Computed values

Mg2NiGe2 in C2/m, (31-1) slab, NM calculation | DFT (r2SCAN) | surface energy 1.0 J/m²
ScGaO3 in P6_3cm, ruthenium substituting for scandium | the study of a defect (r²SCAN, against HSE06's band edges) | defect's formation energy in mid-gap, under the growth that favours it 0.51 eV
KGaTe2 in I-42d, (110) surface | band alignment in G0W0 (on r²SCAN's bands) | limiting margin for splitting neutral water by G0W0 at the most stable face 0.30 eV
Ba17Cr12RhS36 in P1 | hybrid DFT (HSE06) (remark: the magnetic order is undecided) | largest atomic moment 2.91 μB | magnetisation 0.08 T | lead of parallel spins over the best other order -17 meV per magnetic atom
HfNb2Re in Fm-3m | DFT (r2SCAN) | shear modulus 66 GPa | Young's modulus 178 GPa
Ba4B11O20F in Cmc2_1, (110) slab | DFT (r2SCAN) | surface energy 0.8 J/m²
LaRhHg2 in Cmcm | DFT (r2SCAN) | net magnetic moment 0.0 μB per atom
KCdCl3 in Pnma, (100) slab | r²SCAN+rVV10 | surface energy 0.3 J/m²
AuGeTe in Pmn2_1 | DFT (r2SCAN) | calculated band gap 0.0 eV
Lu2WO6 in P2/c | hybrid DFT (HSE06) | calculated least direct gap 4.81 eV | density 9.70 g/cm³ | energy above competing phases -13 meV/atom
HfTi2Al4 in I4/mmm | DFT (r2SCAN) | density 5.35 g/cm³ | energy above competing phases 38 meV/atom | cohesive energy 4.73 eV/atom | states at Fermi level 0.52 per eV per atom
ErAu2 in I4/mmm, (110) slab | RPBE (remark: on (110), next to Er) | barrier to splitting adsorbed CO2 in RPBE 1.52 eV | barrier to splitting gaseous CO2 in RPBE 1.04 eV | transition-state energy for splitting CO2 in RPBE 1.04 eV
Ba2S3 in I41md | r²SCAN+rVV10 | density-of-states mass of the electrons 4.28 mₑ | density-of-states mass of the holes 4.36 mₑ | electrons' least distance to the next band, among the states near their edge 0.00 eV | electron mass in the lightest direction 0.53 mₑ | electron mass in the heaviest direction 25.12 mₑ | distance from the electrons' edge to the other spin's 0.00 eV
AgCuGeSe3 in Cc | the study of doping limits (r²SCAN, against HSE06's band edges) | n-type doping limit below the conduction-band bottom -0.151 eV | p-type doping limit above the valence-band top -0.47 eV
Ba9Nb10O30 in P-1 | hybrid DFT (HSE06) | volume 14 Å³ per atom
alpha-Ge3N4, gallium substituting for germanium | r²SCAN, against HSE06's band edges | defect's acceptor level, above the valence-band top 0.97 eV | defect's deepest level, from the nearer band edge 0.97 eV | peak of the defect's emission 2.11 eV | defect's classical barrier to capture 1.55 eV
YNi3Ge2 in C2/m | DFT (r2SCAN) | formation energy -0.6 eV per atom
Ca3Pd4Ge4 in Immm | DFT (PBEsol) | calculated band gap 0.0 eV
Hf2ZrC3 in P-3m1, (10-12) slab | DFT (r2SCAN) | adsorption energy of F by r2SCAN -0.99 eV
Li4Cr3Ti3V2O16 in P1 | DFT (r2SCAN) | formation energy -2.8 eV per atom
Zn3(BO3)2 in P-1 | DFT (r2SCAN) | shear modulus 33 GPa | Young's modulus 86 GPa
Sr3Ga2O6 in I4/mmm | DFT (r2SCAN) | density 5.53 g/cm³ | energy above competing phases 16 meV/atom | cohesive energy 5.20 eV/atom
ScVB4 in P6/mmm, (10-13) slab | DFT (r2SCAN) | work function 4.0 eV
NdCoC2 in Cc, (010) surface | RPBE | adsorption energy of N by RPBE -0.37 eV